First-principles data

| crystal | space group | functional | result |
|---|---|---|---|
| C6H11AlCl2O | P-1 | r2SCAN+rVV10 shifted to the HSE06 gap | zero-frequency electronic refractive index 1.61; high-frequency dielectric constant 2.58; refractive index at 589 nm 1.62; double refraction at long wavelengths 0.018; optical birefringence at 589 nm 0.020; Abbe number (ν_d) 63 |
| orthorhombic CsCuLa2S4 | Cmcm | r2SCAN+rVV10 shifted to the HSE06 gap | zero-frequency electronic refractive index 2.35; high-frequency dielectric constant 5.50; refractive index at 589 nm 2.51; double refraction at long wavelengths 0.125; optical birefringence at 589 nm 0.167; absorption threshold for vertical transitions at α = 1 μm⁻¹ 3.19 eV |
| SrMgZnF6 | P-31c | r2SCAN shifted to the HSE06 gap | zero-frequency electronic refractive index 1.41; high-frequency dielectric constant 2.00; refractive index at 589 nm 1.42; double refraction at long wavelengths 0.004; optical birefringence at 589 nm 0.004; Abbe number (ν_d) 110 |
| BiNb3(PO4)6 | R3 | r2SCAN shifted to the HSE06 gap | zero-frequency electronic refractive index 1.82; high-frequency dielectric constant 3.33; refractive index at 589 nm 1.88; double refraction at long wavelengths 0.014; optical birefringence at 589 nm 0.016; Abbe number (ν_d) 21 |
| monoclinic Br8Li2PuU | P2/m | r2SCAN+U shifted to the HSE06 gap | zero-frequency electronic refractive index 1.87; high-frequency dielectric constant 3.48; refractive index at 589 nm 1.84; double refraction at long wavelengths 0.118; optical birefringence at 589 nm 0.095; absorption threshold for vertical transitions at α = 1 μm⁻¹ 1.68 eV |
| triclinic Lu4O26S4Te4 | P-1 | r2SCAN shifted to the HSE06 gap | zero-frequency electronic refractive index 1.80; high-frequency dielectric constant 3.22; refractive index at 589 nm 1.82; double refraction at long wavelengths 0.090; optical birefringence at 589 nm 0.102; Abbe number (ν_d) 41 |
| monoclinic KMg2Rb3Sn2 | Pm | r2SCAN shifted to the HSE06 gap | zero-frequency electronic refractive index 3.29; high-frequency dielectric constant 10.8; refractive index at 589 nm 3.36; double refraction at long wavelengths 0.644; optical birefringence at 589 nm 1.577; absorption threshold for vertical transitions at α = 1 μm⁻¹ 0.84 eV |
| monoclinic CaGaNbO5 | C2/c | r2SCAN shifted to the HSE06 gap | zero-frequency electronic refractive index 1.99; high-frequency dielectric constant 3.96; refractive index at 589 nm 2.04; double refraction at long wavelengths 0.031; optical birefringence at 589 nm 0.042; Abbe number (ν_d) 28 |
| monoclinic Ge3Li3P7 | P2_1/m | r2SCAN shifted to the HSE06 gap | zero-frequency electronic refractive index 3.00; high-frequency dielectric constant 9.01; refractive index at 589 nm 3.44; double refraction at long wavelengths 0.272; optical birefringence at 589 nm 0.395; absorption threshold for vertical transitions at α = 1 μm⁻¹ 1.90 eV |
| tetragonal Dy2O5Se2Ti2 | I4/mmm | r2SCAN shifted to the HSE06 gap | zero-frequency electronic refractive index 2.52; high-frequency dielectric constant 6.35; refractive index at 589 nm 2.81; double refraction at long wavelengths 0.120; optical birefringence at 589 nm 0.331; absorption threshold for vertical transitions at α = 1 μm⁻¹ 2.05 eV |
| tetragonal F5Fr4K | I4/m | r2SCAN shifted to the HSE06 gap | zero-frequency electronic refractive index 1.56; high-frequency dielectric constant 2.45; refractive index at 589 nm 1.58; double refraction at long wavelengths 0.000; optical birefringence at 589 nm 0.000; Abbe number (ν_d) 70 |
| monoclinic Li2Mg3O6Pu | C2/m | r2SCAN shifted to the HSE06 gap | zero-frequency electronic refractive index 1.82; high-frequency dielectric constant 3.30; refractive index at 589 nm 1.84; double refraction at long wavelengths 0.072; optical birefringence at 589 nm 0.080; Abbe number (ν_d) 45 |